Simulation summary

| Crystal | Symmetry | System | Theory | Remark | Result |
|---|---|---|---|---|---|
| monoclinic HfSnO₄ | P2₁/m | on the lattice of HfTiO4 | rev-vdW-DF2 | - | direction-averaged hole mass mh (harmonic mean) 1.847 m_0 |
| AlSc2Ga3N6 | P3m1 | +1% uniaxial strain along [0001] | DFT (PBEsol) | - | direction-averaged hole mass mh (harmonic mean) 0.676 m_0; energy difference ΔE with respect to the unstrained lattice 1.318 meV/atom; uniaxial stress (+ tensile, − compressive) 4.470 GPa |
| InAl5As6 | P3m1 | +2.4% shear strain between [1-100] and [11-20] | AM05 | - | direction-averaged hole mass mh (harmonic mean) 0.247 m_0; energy difference ΔE with respect to the unstrained lattice 1.790 meV/atom; shear stress τ 0.990 GPa |
| monoclinic Y₂GaVO₇ | Cm | -2.25% uniaxial strain along [010] | DFT-LDA | doubtful | direction-averaged hole mass mh (harmonic mean) 4.091 m_0 |